DFT results

PBE+D3 run on ZnSnN2 [P-6m2] finished: calculated band gap Eg = 0.00 eV
PBE run on NaCuO2 [C2/m], (010) surface, 6.9 Å film finished: conduction band minimum below the vacuum level = 3.71 eV
PBE run on tin difluoride(001) surface [P4_12_12, tetragonal], 6.4 Å film finished: ionisation energy = 5.61 eV
PBEsol run on lanthanum monoxide(110) surface [Fm-3m, cubic], 9.0 Å film finished: electronic DOS in a window of about ±0.2 eV centered on the Fermi energy = 0.687 states/eV per atom
PBE run on HfNbC2(11-20) surface [R-3m, rhombohedral], 6.4 Å film finished: average nearest-neighbour interatomic distance = 2.115 Å, height difference between the highest and lowest nuclei in the film = 4.744 Å, separation of the closest pair of atoms = 2.054 Å
PBEsol run on GaAlAs2 [Cm] finished: ΔHf = -0.36 eV/atom
LDA run on α-aluminum(III) oxide finished: ΔHf = -3.49 eV/atom; vs experiment: formation enthalpy = -1670 kJ/mol, or -3.462 eV/atom (corundum, 293 K)
PBE run on SiAl2 [I4/mmm], Zn substituting for Al, 1 in 18 finished: electronic DOS in a window of about ±0.4 eV centered on the Fermi energy = 0.412 states/eV per atom